{"compound": "Ca2AuGe2 (010) surface", "space_group": "C2/m, no. 12", "system": "8.9 Å slab", "method": "DFT-PBEsol", "electronic density of states near the Fermi level (within about 0.2 eV) [states/eV per atom]": 0.424}
{"compound": "Al8NP7", "space_group": "P-4m2, no. 115", "system": "neutral vacant nitrogen site (VN), periodic cell with 64 atoms", "method": "DD-RSH-CAM", "calculated largest energy gap near the Fermi level [eV]": 1.416, "largest local spin magnetic moment μ_spin [Bohr magnetons]": 0.013}
{"compound": "PdCuSn (001) surface", "space_group": "I4/mmm, no. 139", "system": "20.3 Å slab", "method": "optB86b-vdW", "remark": "doubtful: it includes the strain energy of another functional's geometry", "surface formation energy [J/m²]": 1.00}
{"compound": "ZnGa2S4 (zinc thiogallate)", "space_group": "P-42m, no. 111", "method": "HISS", "calculated largest energy gap near the Fermi level [eV]": 3.791, "calculated E_LUMO − E_HOMO [eV]": 3.791}
{"compound": "α-tungsten diphosphide (110) surface", "system": "8.7 Å slab", "method": "DFT-r2SCAN", "surface formation energy [J/m²]": 1.38}
{"compound": "In2GaAlN2P2", "space_group": "Pm, no. 6", "method": "TM", "remark": "doubtful: it includes the strain energy of another functional's geometry", "ΔEf [eV/atom]": -0.19}
{"compound": "Ta2MoAlN2", "space_group": "P21/m", "method": "DFT-r2SCAN", "electronic density of states near the Fermi level (within about 0.4 eV) [states/eV per atom]": 0.361}
{"compound": "Sr2ZnGa2", "space_group": "C2/m, no. 12", "method": "DFT-PBEsol", "remark": "without LO-TO splitting", "maximum zone-center phonon frequency (no LO-TO splitting) [cm^-1]": 178}
{"compound": "AgCuNiSn", "space_group": "Ama2", "system": "(010) surface, 8.9 Å film", "method": "DFT (LDA)", "remark": "doubtful", "electronic density of states near the Fermi level (within about 0.2 eV) [states/eV per atom]": 0.521}
{"compound": "B2 MnPd", "system": "antimony at the manganese position (SbMn), 1 in every 16 substituted", "method": "DFT-PBEsol", "electronic density of states near the Fermi level (within about 0.4 eV) [states/eV per atom]": 0.608, "near-EF spin polarization [%]": -1.83, "total magnetic moment per cell [Bohr magnetons]": 3.489, "largest local spin magnetic moment μ_spin [Bohr magnetons]": 3.905}
{"compound": "HfZr2TaSe8", "space_group": "C2/m, no. 12", "system": "antimony at the selenium position (SbSe) (site 4 of 4), 1 in every 16 substituted", "method": "mBEEF", "electronic density of states near the Fermi level (within about 0.4 eV) [states/eV per atom]": 0.350}
{"compound": "Ba3In5", "space_group": "P63/mmc, no. 194", "system": "neutral vacant indium site (VIn) (10-fold site), Ba-rich limit, 32-atom supercell", "method": "DFT-r2SCAN", "E_f [eV]": 0.66}
{"compound": "Ba2Bi", "space_group": "I4/mmm, no. 139", "system": "neutral vacant barium site (VBa) (8-fold site), periodic cell with 30 atoms", "method": "r²SCAN+SOC", "electronic density of states near the Fermi level (within about 0.4 eV) [states/eV per atom]": 0.448}
{"compound": "Cu3AgNb4O12", "space_group": "P1, no. 1", "method": "DFT-PBEsol", "mixing energy relative to CuNbO3 and AgNbO3 in the P21/c structure [meV/atom]": 14.05}
{"compound": "ZrNb2C2 (100) surface", "space_group": "Immm, no. 71", "system": "9.7 Å slab", "method": "HSEsol", "remark": "doubtful: it includes the strain energy of another functional's geometry", "surface formation energy [J/m²]": 3.52}
{"compound": "TiPdIn", "space_group": "P-62m, no. 189", "method": "DFT-r2SCAN", "incompressibility [GPa]": 133}
{"compound": "MgZn4Se4Te (100) surface", "space_group": "Imm2, no. 44", "system": "8.2 Å slab", "method": "DFT-HSE06", "calculated band gap [eV]": 2.57}
{"compound": "In3AlN2P2", "space_group": "Amm2, no. 38", "system": "neutral vacant nitrogen site (VN) (next to 4 In), 32-atom simulation cell, with respect to the elemental phases", "method": "r²SCAN+D3(BJ)", "E_f [eV]": 1.02}
{"compound": "MgNi6Ge6 (10-11) surface", "space_group": "P6/mmm, no. 191", "system": "7.6 Å slab", "method": "r²SCAN+rVV10", "surface formation energy [J/m²]": 1.40}
{"compound": "trirutile nickel tantalate", "system": "scandium at the tantalum position (ScTa), 1 in every 8 substituted", "method": "DFT-r2SCAN", "substitution energy [eV]": 2.18}
{"compound": "Ag2SnSTe2 (100) surface", "space_group": "Cmc21, no. 36", "system": "6.6 Å slab", "method": "DFT-PBEsol", "VBM depth below vacuum [eV]": 5.26}
{"compound": "Li2CdSiSe4", "space_group": "I-42m, no. 121", "method": "DFT-r2SCAN", "ΔEf [eV/atom]": -0.97}
{"compound": "TaMn2Si", "space_group": "Fm-3m, no. 225", "system": "neutral vacant tantalum site (VTa), periodic cell with 32 atoms", "method": "SOGGA", "electronic density of states near the Fermi level (within about 0.4 eV) [states/eV per atom]": 0.715, "near-EF spin polarization [%]": -35.16, "total magnetic moment per cell [Bohr magnetons]": 12.93, "largest local spin magnetic moment μ_spin [Bohr magnetons]": 1.659}
{"compound": "Pb2Sn4Se5Te", "space_group": "P3m1", "system": "In substituting for Sn (site 2 of 4), 1 in 12", "method": "r²SCAN+rVV10", "remark": "doubtful", "substitution energy [eV]": 0.03}